First-principles data

amorphous Ga-Zn oxide (Ga:Zn = 2:1), O atom (bonded to 3 Ga; 3.23 Å from the defect) at an O vacancy holding one H (charge +1; as H on metal; the missing O was bonded to 2 Ga and 1 Zn; nearest metals Ga at 1.8 Å, Zn at 2.2 Å, Ga at 2.8 Å, Ga at 3.1 Å and Ga at 3.3 Å) by r2SCAN (remark: such values missed their lab check; a learned potential made the glass) -> C_Q(¹⁷O) 5.88 MHz, quadrupolar asymmetry parameter ηQ 0.66